Calculated properties

Ni5Si3 (I4cm, tetragonal) by r²SCAN => volume 11.3 A^3/atom
Au4Zn8Ga (Pmm2) by r²SCAN => volume 16.6 A^3/atom
RhMnAs6 (C2/m, monoclinic) by r²SCAN => volume 19.4 A^3/atom
Ca2PdAl6 (P-3m1) by r²SCAN => volume 19.6 A^3/atom
Mg7Ca2 (R-3m, rhombohedral) by r²SCAN => volume 27.1 A^3/atom
Ag2Cr3TaS8 (Pmna) by r²SCAN => volume 19.3 A^3/atom
CsK2TeCl (Cmcm) by r2SCAN+rVV10 => volume 43.0 A^3/atom
Ni4La3As4 (Immm, orthorhombic) by r²SCAN => volume 19.0 A^3/atom
IrMgP (Pnma, orthorhombic) by r²SCAN => volume 14.8 A^3/atom
UAuNaTe3 (Cmcm, orthorhombic) by r2SCAN+rVV10 => volume 29.8 A^3/atom
InRbBr2 (P4/mmm, tetragonal) by r2SCAN+rVV10 => volume 37.4 A^3/atom
GaPtTi (Cm, monoclinic) by r²SCAN => volume 17.0 A^3/atom
MgAs2I8 (P-1, triclinic) by r2SCAN+rVV10 => volume 36.9 A^3/atom
Ga2NiSr3 (Pnma, orthorhombic) by r²SCAN => volume 29.9 A^3/atom
Ac2SnCl2 (P-3m1) by r2SCAN+rVV10 => volume 33.6 A^3/atom
La2Mg4RhIr (Amm2) by r²SCAN => volume 22.9 A^3/atom